Calculated properties

harmonic transition-state theory on rev-vdW-DF2 predicts that the ZrF* → Zr* + F* elementary step on the (110) facet of ZrAl₃ in the D0₂₃ structure (Al termination) (remark: this method missed its lab check on barriers) has a log10 of the forward rate coefficient in s⁻¹ at 200 °C of -2.9, a log10 of the forward rate coefficient in s⁻¹ at 300 °C of -0.3, a log10 of the forward rate coefficient in s⁻¹ at 400 °C of 1.6 and a lg(k_rev/s⁻¹) at 300 °C, site-normalised, unit coverages of 6.6.